formula  space group  theory  largest shear thickness coupling k2 [%]  largest clamped film e31f [C/m²]  largest harvesting figure [GPa]
Y4Al4O11  Pm  DFT-r2SCAN  0.7  0.56  1.8
MgSiAsP  I2₁2₁2₁  DFT-r2SCAN  0.8  0.25  0.65
Cu₂SrBaSe₂F₂  P4mm  DFT-r2SCAN  0.2  0.15  0.21
InAl2P3  Cc  DFT-r2SCAN  0.0  0.03  0